* AuBO2 in P21/c: r²SCAN calculated band gap E_g 1.50 eV
* LiInGeAs in R-3m: r2SCAN+rVV10 calculated band gap E_g 0.00 eV
* P2S7 in P-1: r2SCAN+rVV10 calculated band gap E_g 2.03 eV
* YCuOSe in P4/nmm: r²SCAN calculated band gap E_g 1.77 eV [experiment: optical gap 2.58 eV (polycrystal, bulk)]
* sodium magnesium iridium hydride (NaMgIrH6) in P-43m: HSE calculated band gap E_g 4.81 eV
* tin sulfide (SnS6) in P-1: r2SCAN+rVV10 calculated band gap E_g 0.99 eV
* calcium titanium telluride (CaTi2Te5) in P4/mmm: r²SCAN calculated band gap E_g 0.00 eV
* FeBSe3 in Cc: r2SCAN+rVV10 calculated band gap E_g 0.12 eV
* rubidium sodium zinc selenide (RbNaZn2Se3) in Pccn, no spin: r²SCAN calculated band gap E_g 2.47 eV
* magnesium cadmium zinc telluride (MgCd2ZnTe4) in I-4: HSE calculated band gap E_g 2.08 eV
* Rb2SCl4 in I4/mmm: HSE calculated band gap E_g 3.49 eV
* strontium yttrium aluminum oxide (Sr2YAlO5) in P21/c: r²SCAN calculated band gap E_g 4.39 eV